Calculated properties

Task: estimate the r2SCAN+D4 result for rhombohedral Hf2AsSe2 (#166).
Answer: rigidity modulus 27 GPa and Young's modulus E 67 GPa

Q: What does DFT-r2SCAN give for tetragonal ZnBeO2 (#122)?
A: The rigidity modulus is 89 GPa and the Young's modulus E is 229 GPa.